## KSnAlF6 (space group P1)
HSE06 hybrid DFT results
calculated VBM–CBM gap: 5.91 eV

## Ba3PtAu2As3 (space group R32)
SCAN+rVV10 results
calculated VBM–CBM gap: 0.00 eV